Calculations on Zn-site Sn (SnZn) (6-fold site) in monoclinic AuY2Zn5 (#11) (1 in 20) with HSE06 yield a substitution energy of -0.30 eV. With r2SCAN, we obtain for a (100)-oriented tetragonal AgBaBi surface (#129) (5.0 Å film) a calculated energy band gap of 0.23 eV. With r2SCAN, we obtain for a (110)-oriented tetragonal CrW2 surface (#139) (10.8 Å film) a nearest-neighbor distance averaged over all atoms of 2.559 Å, a separation of the film's two opposite outermost atomic planes of 8.599 Å and a shortest interatomic distance of 2.488 Å. Calculations on a (10-11)-oriented trigonal Mg2O8P2Sr surface (#147) (11.8 Å film) with r2SCAN+rVV10 yield an ionisation energy of 6.68 eV.